DFT results

CrLuB₄ (space group Cmmm, orthorhombic); DFT-r2SCAN; ΔE_f -0.68 eV per atom
AuPdSc₂ (space group P4/mmm, tetragonal); PET-OMat-S (machine-learned potential); ΔE_f -0.85 eV per atom
Ba6Ni5S15 (space group R32); DFT-PBEsol; ΔE_f -1.08 eV per atom
SiSn (space group P6₃mc, hexagonal); PET-OMat-S (machine-learned potential); ΔE_f 0.15 eV per atom
ZnFeTa₂ (space group P4/mmm, tetragonal); DFT-HSE06 (remark: doubtful: it includes the strain energy of another functional's geometry); ΔE_f 0.32 eV per atom
Ba₂C₃ (space group Pnnm, orthorhombic); DFT-HSE06; ΔE_f -0.06 eV per atom
Hf3CrAl2C2 (space group P3m1); rSCAN (remark: doubtful: it includes the strain energy of another functional's geometry); ΔE_f -0.57 eV per atom
IrFeLaSi₂ (space group C2, monoclinic); OFR2 (remark: doubtful: it includes the strain energy of another functional's geometry); ΔE_f -0.85 eV per atom
Bi2AsTe (space group R-3m); PET-OMat-S (machine-learned potential); ΔE_f -0.04 eV per atom
Sb₃Cl₁₄Br (space group I4/m, tetragonal); r²SCAN+rVV10 (remark: doubtful: it includes the strain energy of another functional's geometry); ΔE_f -0.79 eV per atom
MoZr₃C₄ (space group I4/mmm, tetragonal); DFT (LDA); ΔE_f -0.67 eV per atom
AlB4P5 (space group Imm2); DFT-PBEsol; ΔE_f -0.32 eV per atom